aqueous [Pd(C2H8N2)(OH)(H2O)]⁺ ion, square planar, singlet, ligand bound by 2 amine N; ligand, in any protonation state: ethylenediamine
functional: B3LYP-D4/C-PCM with no outer waters
d_min(Pd–Namine): 2.032 Å
d_max(Pd–N_amine): 2.074 Å
Pd–O(hydroxo) bond length: 1.997 Å
Pd–OH2 bond length: 2.112 Å